First-principles data

Formula  Symmetry  System  Theory  Result
MnCo₅Zn₂  #139  -  r²SCAN+SOC  magnetic anisotropy constant -0.96 MJ/m³; magnetic anisotropy energy -0.093 meV per magnetic atom
TiGeO₄  #14  T = 300 K  r²SCAN  lattice thermal conductivity (a) 5.5 W/(m K); lattice thermal conductivity (b) 5.6 W/(m K); lattice thermal conductivity (c) 6.6 W/(m K)